{"formula": "Mg1 N5 Ti4", "sg": "Immm", "case": "element: N", "xc": "r2SCAN, harmonic", "one-dimensional root-mean-square displacement of nitrogen at 298 K from r2SCAN [Å]": 0.057}